| crystal | system | theory | remark | log10(equilibrium coverage) of the molecularly adsorbed species at 250 °C, as a fraction of sites and with reactions neglected |
|---|---|---|---|---|
| bare Ru(0001) | pivalic acid adsorbed, 1.01 nm² cell, gas at 10 Pa | transition-state theory on r2SCAN+rVV10 | - | -1.4 |
| TiN(111), with a full layer of O in the places of the next N, and H on one O in three, carrying the product of O-H* + MoO2Cl2 → O-MoO2Cl* + HCl | H2 adsorbed, 0.93 nm² slab cell, gas phase at 10 Pa | transition-state theory on optB88-vdW//r2SCAN+rVV10 | not checked against measurements; includes a surface proton's move | -10.8 |
| clean (110) surface of tungsten | isopropoxodimethylaluminium adsorbed, 1.13 nm² slab cell, gas phase at 10 Pa | transition-state theory on optB88-vdW//r2SCAN+rVV10 | not checked against measurements | 0.0 |
| amorphous Ta2O5 with 4.7 OH per nm² | H2O adsorbed on a full inhibitor layer of bis(dimethylamino)dimethylsilane (bound by SiMe2(NMe2)2 + H* → SiC4H12N* + C2H7N; 3.1 per nm²), 1.27 nm² cell, gas at 10 Pa | transition-state theory on optB88-vdW//r2SCAN+rVV10 | r2SCAN+rVV10 missed its lab check on layers' densities and losses; one patch of a glass that a learned potential made; the slab has a lower form | -6.3 |
| amorphous SiO₂ surface with an OH density of 4.1 nm⁻² | trimethylaluminium adsorbed on a full inhibitor layer of (dimethylamino)trimethylsilane (bound by SiMe3(NMe2) + H* → SiC3H9* + C2H7N; 2.8 per nm²), less one molecule per cell,, 1.45 nm² slab cell, gas phase at 10 Pa | transition-state theory on optB88-vdW//r2SCAN+rVV10 | not checked against measurements; one patch of a glass that a learned potential made; the slab has a lower form; with estimated vibrations | -5.7 |
| amorphous InGaZnO₄ surface with an OH density of 6.9 nm⁻² | HfCl4 adsorbed on a full inhibitor layer of (dimethylamino)trimethylsilane (bound by SiMe3(NMe2) + H* → SiC3H9* + C2H7N; 3.4 per nm²), 1.16 nm² slab cell, gas phase at 10 Pa | transition-state theory on rev-vdW-DF2//r2SCAN+rVV10 | not checked against measurements; one patch of a glass that a learned potential made; the slab has a lower form; with estimated vibrations | -10.3 |
| amorphous TiO2 with 4.1 OH per nm² | tetrakis(dimethylamido)hafnium adsorbed on a full inhibitor layer of acetylacetone (enol) (bound by Hacac + OH* → C5H7O2* + H2O; 2.0 per nm²), 1.46 nm² cell, gas at 10 Pa | transition-state theory on optB88-vdW//r2SCAN+rVV10 | not checked against measurements; one patch of a glass that a learned potential made; with estimated vibrations | -7.5 |
| Cu₂O(100) with 5.6 bridging OH/nm² (model of native copper oxide) | H2 adsorbed, 1.43 nm² slab cell, gas phase at 10 Pa | transition-state theory on r2SCAN+rVV10 | not checked against measurements | -7.0 |
| clean (110) surface of molybdenum | Mo(CO)6 adsorbed on a full inhibitor layer of methanesulfonic acid (bound by MeSO3H → CH3SO3* + ½ H2; 5.9 per nm²), less one molecule per cell,, 1.54 nm² slab cell, gas phase at 10 Pa | transition-state theory on r2SCAN+rVV10 | not checked against measurements; the reference layer relaxed to a lower form; with estimated vibrations | -8.9 |
| amorphous HfO₂ surface with an OH density of 6.7 nm⁻² | trichloro(cyclopentadienyl)hafnium adsorbed, 1.19 nm² slab cell, gas phase at 10 Pa | transition-state theory on HSE06-D3(BJ)//r2SCAN+rVV10 | not checked against measurements; one patch of a glass that a learned potential made | 0.0 |
| β-Si₃N₄(0001) with 6.0 OH/nm² and 6.0 NH/nm² | tetrakis(dimethylamido)hafnium adsorbed on a full inhibitor layer of (dimethylamino)trimethylsilane (bound by SiMe3(NMe2) + H* → SiC3H9* + C2H7N; 2.0 per nm²), less one molecule per cell,, 1.50 nm² slab cell, gas phase at 10 Pa | transition-state theory on ωB97M-V//r2SCAN+rVV10 | not checked against measurements; the slab has a lower form; with estimated vibrations | -2.7 |
| clean (111) surface of platinum | HfCl4 adsorbed on a full inhibitor layer of butanethiol (bound by BuSH → C4H9S* + ½ H2; 5.4 per nm²), less one molecule per cell,, 1.67 nm² slab cell, gas phase at 10 Pa | transition-state theory on r2SCAN+rVV10 | not checked against measurements; with estimated vibrations | -9.1 |
| w-CoO(0001) with a bridging OH density of 5.7 × 10¹⁴ cm⁻² (Co native oxide model) | tetrakis(dimethylamido)molybdenum adsorbed, 1.40 nm² slab cell, gas phase at 10 Pa | transition-state theory on r2SCAN+rVV10 | not checked against measurements; an electron probably moves on adsorption; includes a rearrangement of the surface | 0.0 |
| Cl-terminated Si₀.₅Ge₀.₅(100)-(2×1) (one Cl per dimer atom) | SiH2Cl2 adsorbed, 1.22 nm² slab cell, gas phase at 10 Pa | transition-state theory on optB88-vdW//r2SCAN+rVV10 | not checked against measurements; one random arrangement of the alloy | -9.0 |
| clean (111) surface of copper | tetrakis(dimethylamido)hafnium adsorbed on a full inhibitor layer of pivalic acid (bound by tBuCOOH → C5H9O2* + ½ H2; 3.4 per nm²), less one molecule per cell,, 1.48 nm² slab cell, gas phase at 10 Pa | transition-state theory on optB88-vdW//r2SCAN+rVV10 | not checked against measurements; the inhibitors move aside, over an unknown barrier; with estimated vibrations | -6.6 |
| monoclinic ZrO₂(1̄11), hydroxylated (4.5 bridging OH per nm²) | tetrakis(dimethylamido)hafnium adsorbed on a full inhibitor layer of aniline (bound by aniline + OH* → C6H6N* + H2O; 2.3 per nm²), 1.33 nm² slab cell, gas phase at 10 Pa | transition-state theory on r2SCAN+rVV10 | not checked against measurements; it binds more strongly between the inhibitors; rates may be too high at low temperature; with estimated vibrations | -6.6 |